Calculated properties

## bare α-Al2O3(0001), surface Al atom (bonded to 6 O; 0.7 Å below the adsorbate-free surface's top heavy atom) beside reacted SiCl4 (split into Cl3Si (on Al and O) and Cl (on Al)), coverage 0.73 per nm²
r2SCAN on r2SCAN+rVV10 geometries results
remark: other products may be lower
Al Bader charge (ground state): 2.49 e
final-state Bader charge of Al, including the core-hole charge: 2.93 e